First-principles data

optB88-vdW//rev-vdW-DF2 gives SiHOC(CH3)(CHC(CH3)(O))(a) → SiOC(CH3)(CHC(CH3)(O))(a) + H(a) on NiSi (111) with Ni/Si termination (remark: not checked against measurements; the surface itself rearranges) a ΔEr (each adsorbed species calculated separately) of -0.29 eV.